## Si(110) with H termination away from the reaction site, reaction SiH3Cl(g) → SiH3* + Cl* (dissociative adsorption) at two top atoms that face each other across a trough (bare Si and bare Si), slab model with a 1.25 nm² lateral cell
RPBE//r2SCAN+rVV10 results
remark: r2SCAN+rVV10 missed its lab check on barriers
transition-state energy relative to the adsorbed state: 0.59 eV
ΔE‡ measured from the infinitely separated reactants: 0.74 eV
reverse barrier height Eb,rev: 2.37 eV
overall kinetic barrier (largest cumulative energy climb between any state and a later one): 0.74 eV

## amorphous SiO₂ film surface carrying 4.1 fluorine atoms per nm², etch step (*O)3SiF + Cl(g) → (*O)2SiClF + *O• (Cl• breaking the Si-O back bond, from the Si side), bonded neighbors of one Si in the initial state: F (1.56 Å), O (1.61 Å), O (1.62 Å), O (1.63 Å), lateral cell area 1.45 nm²
HSE06-D3(BJ)//r2SCAN+rVV10 results
remark: this method missed its lab check on barriers; one patch of a glass that a learned potential made; one site of one small amorphous model; semilocal DFT tends to lower or remove radicals' barriers; the surface is metastable, as it has a lower form
ΔE‡ relative to the adsorbed state: 1.22 eV
reverse activation barrier relative to an intermediate: 0.47 eV
overall barrier height, max(Ej − Ei) for state j after state i: 1.45 eV

## β-phase Si₃N₄(0001) with surface densities of 6.0 nm⁻² for fluorine and 6.0 nm⁻² for NH, ligand transfer F* + GeCl4 → Cl* + GeFCl3, which hands Cl to a top Si atom (originally bonded to 3 N and 1 F), periodic surface cell, 1.50 nm² in area
r2SCAN+rVV10 results
remark: this method missed its lab check on barriers
ΔE‡ relative to the adsorbed state: 2.50 eV
relative energy of the transition state, with the separated reactants as zero: 2.09 eV
Ea,rev (from the adsorbed products): 1.87 eV
highest overall barrier between any state and a later state, with the desorption step counted: 2.50 eV

## Ge(100)-(2×1), with one H on each dimer atom, reaction Ge-H* + AlMe2(OiPr) → Ge-Me* + AlHMe(OiPr) (ligand's swap with surface hydrogen), 1.28 nm² cell
r2SCAN+rVV10 results
remark: not checked against measurements
transition-state energy relative to the adsorbed state: 1.11 eV
ΔE‡ measured from the infinitely separated reactants: 0.50 eV
activation energy of the reverse reaction starting from the adsorbed products: 0.89 eV
energetic span δE, max(Ej − Ei) with state j after state i, desorption included: 1.11 eV